* tetragonal CoF2 [P4_2/mnm, #136]: r2SCAN+U G-modulus 31 GPa, Young modulus 86 GPa; vs measured: shear modulus 39.22 GPa (rutile, 298 K, Hill average from single-crystal elastic constants, resonance)
* Ba2BeSiO2N2 [C2]: r2SCAN+rVV10 G-modulus 39 GPa, Young modulus 104 GPa
* Ce7Cu2O16 [Fddd]: r2SCAN+U G-modulus 70 GPa, Young modulus 185 GPa
* tetragonal CsCu2ZnGe [P4/nmm, #129]: r2SCAN+rVV10 G-modulus 14 GPa, Young modulus 35 GPa
* Li12Ca6PbSi5S24 [P222]: r2SCAN+rVV10 G-modulus 24 GPa, Young modulus 61 GPa
* orthorhombic ZrGeSi [Cmcm, #63]: r²SCAN G-modulus 89 GPa, Young modulus 215 GPa
* tetragonal MgPt5Zn2 [I4/mmm, #139]: r²SCAN G-modulus 69 GPa, Young modulus 187 GPa
* Sc4TiTaC5 [C2]: r²SCAN G-modulus 123 GPa, Young modulus 293 GPa
* tetragonal Mn9Ag2Al5 [P4mm, #99]: r²SCAN G-modulus 64 GPa, Young modulus 154 GPa
* triclinic Rb2Bi6O3S6Cl2 [P-1, #2]: r2SCAN+rVV10 G-modulus 12 GPa, Young modulus 33 GPa
* monoclinic SrTaF7 [P2_1/m, #11]: r²SCAN G-modulus 31 GPa, Young modulus 80 GPa
* orthorhombic ScTi2N2 [Immm, #71]: r²SCAN G-modulus 133 GPa, Young modulus 321 GPa
* cubic Hf15MoC16 [Im-3m, #229]: r²SCAN G-modulus 201 GPa, Young modulus 477 GPa
* AlIr2O6 [P42/mnm]: r²SCAN G-modulus 125 GPa, Young modulus 325 GPa
* triclinic Hf3TiGe7TcF32 [P1, #1]: r2SCAN+rVV10 G-modulus 14 GPa, Young modulus 36 GPa
* rhombohedral Fe15Co12Cu2Ga3 [R-3m, #166]: r²SCAN G-modulus 74 GPa, Young modulus 196 GPa